Computed values

Crystal; System; Method; Remark; Length of the shortest adsorbate-to-surface O-Ti bond [Å]
O2 adsorbed on TiN(111), with a full layer of NH in the places of the next N; coverage 1.08 per nm², intact; rev-vdW-DF2; "an idealized termination; a bond of the surface opens"; 1.85